formula & case & method & remark & quadrupole coupling C_Q of ⁷¹Ga [MHz] & field-gradient asymmetry η \\
\hline
a-InGaZnO$_{4}$ obtained at a quenching rate of 270 K ps⁻¹ & Ga atom (bonded to 4 O; 2.92 Å from the defect) at an O vacancy (charge 0; the missing O was bonded to 2 In and 1 Ga; nearest metals In at 1.0 Å, In at 2.2 Å, Ga at 2.9 Å, Ga at 3.4 Å and Zn at 3.7 Å) & r2SCAN & such values missed their lab check; a learned potential made the glass; the structure isn't a minimum in HSE06 & 27.4 & 0.52 \\